Task: estimate the r²SCAN result for CdSnS (space group P3m1).
Answer: a-axis lattice constant 3.894 Å, cell length c 5.459 Å, crystal density 6.096 g/cm3, mean nearest-neighbor separation 2.793 Å, distance from tin to the closest atom in its first coordination shell 2.839 Å and longest Sn–neighbour distance in the first coordination sphere 3.082 Å

Task: estimate the GGA-PBEsol result for Ti6SnBi2 (space group P-62m) (on the lattice of Zr6SnBi2).
Answer: bulk elastic modulus 39 GPa

Q: What does GGA-PBEsol give for LiIrF6 (space group R-3m, no. 166)?
A: The net magnetic moment μ is 0.25 μB/atom.

Q: What does CHGNet 0.3.0 (machine-learned potential) give for cubic perovskite strontium ferrate(IV) (+2% (111) biaxial strain)?
A: The E(ε) − E(0) is 6.082 meV atom⁻¹ and the direction-averaged in-plane stress σ_ip (positive for tension) is 3.889 GPa.

Task: estimate the GGA-PBEsol result for Mg3Be3Se5Te (space group P3m1, no. 156).
Answer: computed lowest direct band-gap energy E_dir 2.014 eV

Q: What does GGA-PBEsol give for Ag2CoNiAl4 (space group P4mm) (on the lattice of Ru2CoNiAl4)?
A: The net magnetic moment μ is 0.07 μB/atom.

Task: estimate the r²SCAN result for BaCa2Ga4 (space group Immm, no. 71).
Answer: heat of formation -0.50 eV atom⁻¹

Task: estimate the TASK result for Mn5Sn6 (space group Immm, no. 71) (remark: not the ground state).
Answer: D(E) averaged from about 0.4 eV below to about 0.4 eV above E_F 0.573 states/eV per atom, electron spin polarization in an energy window around E_F -38.15 % and maximum local spin moment 3.832 Bohr magnetons

Q: What does r²SCAN give for Ti2InAl (space group P4/mmm) (-1.6% biaxial strain in the (100) plane)?
A: The volume is 17.1 A^3/atom.

Q: What does SOGGA give for Y2WMoSi2C (space group Cm, no. 8)?
A: The D(E) averaged from about 0.2 eV below to about 0.2 eV above E_F is 0.270 states/eV per atom.

Q: What does r²SCAN give for TaTi3 (space group I4/mmm, no. 139)?
A: The volume is 17.6 A^3/atom.

Q: What does GGA-PBEsol give for TiPd6Bi (space group P4/mmm, no. 123)?
A: The heat of formation is -0.46 eV atom⁻¹.